DFT results

tetragonal Mn$_{3}$Co$_{2}$Pt$_{3}$Ni$_{4}$ [P4mm] by DFT-r2SCAN -> density of states N(E) averaged over approximately E$_{F}$ ± 0.4 eV 0.592 states/eV per atom, spin polarization near the Fermi level -37.14 %, maximum spin magnetic moment on a single atom 3.959 μB
cubic MgLi$_{3}$ [Pm$\bar{3}$m], Pb-for-Li substitution, 1 of 24 replaced by SOGGA -> density of states N(E) averaged over approximately E$_{F}$ ± 0.4 eV 0.436 states/eV per atom
hexagonal Y$_{7}$Rh$_{3}$ [P6$_{3}$mc] by DFT-r2SCAN -> density of states N(E) averaged over approximately E$_{F}$ ± 0.4 eV 1.020 states/eV per atom
RuO2 [P42/mnm], H substituting for O, 1 in 16 by r2SCAN+D3(BJ)-ATM -> density of states N(E) averaged over approximately E$_{F}$ ± 0.4 eV 0.594 states/eV per atom
trigonal Pt$_{2}$Cu [P3m1], neutral Pt vacancy (site 1 of 4), 36-atom simulation cell by DFT-r2SCAN -> density of states N(E) averaged over approximately E$_{F}$ ± 0.4 eV 0.784 states/eV per atom
tetragonal Ba$_{2}$Pt$_{2}$InPbGe$_{4}$ [P4mm] by BEEF-vdW -> density of states N(E) averaged over approximately E$_{F}$ ± 0.4 eV 0.376 states/eV per atom
monoclinic ordered Hf$_{0.75}$Ti$_{0.25}$N [C2/m], O-for-N substitution (site 1 of 5), 1 of 24 replaced by HSEsol -> density of states N(E) averaged over approximately E$_{F}$ ± 0.4 eV 0.301 states/eV per atom
rhombohedral TiNb$_{2}$Ru$_{4}$Al [R$\bar{3}$m] by DFT-HSE06 -> density of states N(E) averaged over approximately E$_{F}$ ± 0.4 eV 0.292 states/eV per atom
monoclinic Mg$_{6}$RhPt [C2/m], neutral Mg-on-Rh antisite defect, 32-atom simulation cell by MS0 -> density of states N(E) averaged over approximately E$_{F}$ ± 0.4 eV 0.338 states/eV per atom
rock-salt NbC [Fm$\bar{3}$m], Sb-for-Nb substitution, 1 of 16 replaced by DFT-HSE06 -> density of states N(E) averaged over approximately E$_{F}$ ± 0.4 eV 0.285 states/eV per atom
rhombohedral Y$_{8}$P$_{3}$Te$_{4}$Se [R$\bar{3}$m], La-for-Y substitution (next to 3 P and 3 Te), 1 of 16 replaced by r2SCAN+SOC -> density of states N(E) averaged over approximately E$_{F}$ ± 0.4 eV 0.365 states/eV per atom
RuNi3Si4 [R3], neutral Si vacancy (next to 5 Ni, 2 Ru and 6 Si), 32-atom cell by vdW-DF2 -> density of states N(E) averaged over approximately E$_{F}$ ± 0.4 eV 0.305 states/eV per atom
tetragonal MgWPt$_{2}$ [P4/mmm], Ag-for-Mg substitution, 1 of 8 replaced by DFT-r2SCAN -> density of states N(E) averaged over approximately E$_{F}$ ± 0.4 eV 0.462 states/eV per atom
Ti4Cu2O [Fd-3m] by DFT-PBEsol -> density of states N(E) averaged over approximately E$_{F}$ ± 0.4 eV 0.896 states/eV per atom, spin polarization near the Fermi level -2.87 %, maximum spin magnetic moment on a single atom 0.080 μB
trigonal In$_{3}$As$_{2}$Sb [P$\bar{3}$m1], neutral In vacancy (next to 6 As), 24-atom simulation cell by MS-PBEl -> density of states N(E) averaged over approximately E$_{F}$ ± 0.4 eV 0.498 states/eV per atom
monoclinic PbSn$_{2}$HgTe$_{4}$ [P2/m], In-for-Sn substitution (site 2 of 2), 12.5% In-doped by DFT-r2SCAN -> density of states N(E) averaged over approximately E$_{F}$ ± 0.4 eV 0.336 states/eV per atom
NiCu2Al4 [I4/mmm], neutral Cu vacancy, 28-atom cell by optB88-vdW -> density of states N(E) averaged over approximately E$_{F}$ ± 0.4 eV 0.268 states/eV per atom
tetragonal MnPd$_{2}$Au [P4/mmm], neutral Pd vacancy, 32-atom simulation cell by r2SCAN+rVV10 -> density of states N(E) averaged over approximately E$_{F}$ ± 0.4 eV 0.381 states/eV per atom, spin polarization near the Fermi level -7.10 %, net magnetic moment of the simulation cell (spin only) 36.44 μB, maximum spin magnetic moment on a single atom 4.339 μB
tetragonal TaTi$_{5}$In$_{2}$ [I4/mmm] by r2SCAN+rVV10+SOC -> density of states N(E) averaged over approximately E$_{F}$ ± 0.4 eV 1.169 states/eV per atom, E$_{mix}$ (ref. Ti$_{3}$In and Ta$_{3}$In, both P4/mmm) -44.49 meV/atom
orthorhombic CsGaP [Immm], neutral Cs vacancy, 30-atom simulation cell by DFT-HSE06 -> density of states N(E) averaged over approximately E$_{F}$ ± 0.4 eV 0.155 states/eV per atom
D019 MoIr$_{3}$, Ta-for-Mo substitution, 1 of 6 replaced by DFT-PBEsol -> density of states N(E) averaged over approximately E$_{F}$ ± 0.4 eV 0.569 states/eV per atom
HfTiV$_{2}$Se$_{8}$, 2D slab by BEEF-vdW -> density of states N(E) averaged over approximately E$_{F}$ ± 0.4 eV 0.483 states/eV per atom, spin polarization near the Fermi level 52.00 %, maximum spin magnetic moment on a single atom 1.135 μB
TiNiP [Pnma], Co substituting for Ni, 1 in 8 by r2SCAN+rVV10 -> density of states N(E) averaged over approximately E$_{F}$ ± 0.4 eV 0.629 states/eV per atom
cubic VIrCoGa [F$\bar{4}$3m] by DFT-PBEsol -> density of states N(E) averaged over approximately E$_{F}$ ± 0.4 eV 0.624 states/eV per atom, spin polarization near the Fermi level 70.39 %, maximum spin magnetic moment on a single atom 1.329 μB
6R-TaSe$_{2}$ [R3m], Ge-for-Ta substitution (site 2 of 2), 1 of 8 replaced by r2SCAN+D3(BJ) -> density of states N(E) averaged over approximately E$_{F}$ ± 0.4 eV 0.417 states/eV per atom
Cu3Au-type Mn$_{3}$Ge, Re-for-Mn substitution, 1 of 24 replaced by BEEF-vdW -> density of states N(E) averaged over approximately E$_{F}$ ± 0.4 eV 1.102 states/eV per atom, spin polarization near the Fermi level -20.80 %, net magnetic moment of the simulation cell (spin only) 54.94 μB, maximum spin magnetic moment on a single atom 2.616 μB
RuPt2CuAl8 [P422], Fe substituting for Pt (next to 8 Al and 2 Cu), 1 in 8 by r2SCAN+rVV10 (remark: doubtful: the cells may differ in a second way, such as a distortion that only some of them made, so their differences needn't come from the stated change) -> density of states N(E) averaged over approximately E$_{F}$ ± 0.4 eV 0.366 states/eV per atom
tetragonal Ce$_{2}$NiGa$_{10}$ [I4/mmm], neutral native Ga interstitial, 26-atom simulation cell by DFT-PBEsol -> density of states N(E) averaged over approximately E$_{F}$ ± 0.4 eV 1.457 states/eV per atom, maximum spin magnetic moment on a single atom 0.557 μB
cubic WRu$_{2}$Al [Fm$\bar{3}$m], neutral Ru vacancy, 32-atom simulation cell by AM05 -> density of states N(E) averaged over approximately E$_{F}$ ± 0.4 eV 0.885 states/eV per atom
tetragonal ZrVRh$_{6}$ [P4/mmm] by optB88-vdW -> density of states N(E) averaged over approximately E$_{F}$ ± 0.4 eV 0.799 states/eV per atom
triclinic W$_{3}$AgRh$_{8}$ [P$\bar{1}$], middle impurity pair by rev-vdW-DF2 -> density of states N(E) averaged over approximately E$_{F}$ ± 0.4 eV 0.710 states/eV per atom
MoAlN2 [P3m1], C substituting for N (next to 3 Al and 1 Mo), 25% C by DFT-HSE06 -> density of states N(E) averaged over approximately E$_{F}$ ± 0.4 eV 0.294 states/eV per atom